DFT results

DFT-r2SCAN run on tetragonal IrAg (P4/mmm) (remark: doubtful: it includes the strain energy of another functional's geometry) finished: energy of mixing from Ir and Ag in the Fm-3m structure = 555.3 meV/atom